Computed values

1. amorphous SiO₂ with 4.1 OH/nm², band of the torsion of OH bonded to Si (mixed with the rock of CH2 bonded to C and N; the higher in wavenumber of 2 such; one mode per cell) at the reacting site after the step O-H* + SiMe3(NC4H8) → O-SiMe2(NC4H8)* + CH4, slab model with a cell area of 1.5 nm²: r2SCAN+rVV10 (remark: one small patch, and a learned potential made the glass; the product may have lower forms) weight of the assigned motion in the band 46 %